Computed values

formula  symmetry  theory  energy gain of the lowest magnetic state found (collinear or noncollinear) over the trial's own order [meV per magnetic atom]  energy gain of noncollinear order at fixed geometry [meV per magnetic atom]  relative spin angle θ for the closest neighbors that are not collinear [°]  energy lowering from the most stable collinear to a non-collinear spin structure [meV per magnetic atom]  energy lowering from the most stable planar or collinear to a non-coplanar spin structure [meV per magnetic atom]  energy of the FM state above the lowest magnetic order (collinear or noncollinear) [meV per magnetic atom]
hexagonal sodium manganese indium sulfide NaMnInS₃  P6₃mc  DFT-r2SCAN  17.4  17.5  120  16.1  0.0  151